Simulation summary

We ran r2SCAN meta-GGA on the (201) surface of CdTe2 (Pa-3) (remark: perhaps lowered by a distortion) and found that its surface energy is 0.3 J/m2.